PBEsol run on HfZrSi2O8 [I-4m2], substitutional aluminum impurity at the silicon site (Al_Si) (site 2 of 2), site fraction 1/6 (remark: doubtful) finished: net spin magnetisation per cell = 0.483 μB, maximum atom-resolved spin moment = 0.030 μB
PBE run on matlockite-type BaFCl, neutral barium monovacancy (V_Ba), supercell of 24 atoms finished: net spin magnetisation per cell = 2 μB, maximum atom-resolved spin moment = 0.243 μB
LDA+U run on NaCrSSe [R3m], neutral Na vacancy, 28-atom cell (remark: doubtful: the moment doesn't fit the electron count, so bands are partly filled on this k-mesh) finished: net spin magnetisation per cell = 20.44 μB, maximum atom-resolved spin moment = 3.222 μB
PBEsol run on ScIn2GaN4 [P3m1], substitutional cadmium impurity at the gallium site (Cd_Ga), site fraction 1/4 (remark: doubtful: the moment doesn't fit the electron count, so bands are partly filled on this k-mesh) finished: net spin magnetisation per cell = 0.750 μB, maximum atom-resolved spin moment = 0.127 μB